Simulation summary

Ba3B6Sn2O16 (space group P-1) | DFT (PBE) (remark: doubtful: it includes the strain energy of another functional's geometry) | formation energy per atom: -2.4 eV atom⁻¹